BaRh3Sn2 (#191) / r2SCAN meta-GGA / bulk modulus 114 GPa
Ag2B4O7 (#2) / r2SCAN shifted to the HSE06 gap / refractive index n for 589 nm light polarised nearly perpendicular to (010) 1.75 / principal refractive index at 589 nm (28° from a) 1.77 / index of refraction at 589 nm for light polarized 12° from the c-axis 1.78